{"formula": "single GeSe sheet adopting the SnS crystal structure", "case": "at -2% strain along the armchair axis with the other axis held, in a form with no polar shift, on the polar form's lattice", "xc": "r2SCAN+rVV10", "remark": "not checked against measurements; the gap closes away from the polar form, so it's sensitive to the k-mesh", "ΔE vs. the polar structure [meV per 4-atom cell]": 449.90}
{"formula": "single SnTe sheet adopting the SnS crystal structure", "case": "strain: +4% biaxial, structure: nonpolar, lattice: as in the polar phase", "xc": "HSE06 on r2SCAN+rVV10 geometries", "remark": "not checked against measurements", "ΔE vs. the polar structure [meV per 4-atom cell]": 91.39}
{"formula": "an SnS-type monolayer of SnSe", "case": "in a form with no polar shift, on its own relaxed lattice", "xc": "r2SCAN+rVV10", "remark": "not checked against measurements", "ΔE vs. the polar structure [meV per 4-atom cell]": 29.85}
{"formula": "single GeS sheet adopting the SnS crystal structure", "case": "strain: +1% biaxial, structure: nonpolar, lattice: as in the polar phase", "xc": "r2SCAN+rVV10", "remark": "not checked against measurements", "ΔE vs. the polar structure [meV per 4-atom cell]": 914.90}
{"formula": "one-monolayer-thick SnS nanosheet adopting the SnS structure type", "case": "second-lowest form kept from a search in a 2×2 cell, on the polar form's lattice, space group Pc", "xc": "r2SCAN+rVV10", "remark": "not checked against measurements; only roughly relaxed, and may have returned to the polar or another known form", "ΔE vs. the polar structure [meV per 4-atom cell]": 29.00, "magnitude of the electrostatic potential step across it [V]": 0.000, "thickness from atomic positions (z_max − z_min) [Å]": 2.96}